Task: estimate the HSE06 result for a silicon dangling bond back-bonded to three N atoms with an O atom added, near the interface of Si<sub>3</sub>N<sub>4</sub> on the polar faces of GaN (depth 1.0 Å in a-Si<sub>3</sub>N<sub>4</sub> from interface 2 with the N face (000-1) of GaN) (remark: one site in one model; a lower structure may be missing; the passivant also bonds to other atoms; its rebonding leaves an atom further out short of a bond; this method missed its lab check).
Answer: thermodynamic charge transition level ε(+1/-1) referenced to the GaN valence band maximum 1.82 eV

Q: What does HISS give for a V_N–2F complex near the HfO<sub>2</sub>/GaN(0001) interface (1.5 Å from the HfO<sub>2</sub>/Ga-face GaN(0001) interface (interface 1), on the GaN side) (remark: one site in one model; includes a wider rearrangement of the stack; the same calculation in HSE06 missed its lab check)?
A: The thermodynamic charge transition level ε(+1/-1) referenced to the GaN valence band maximum is 3.98 eV.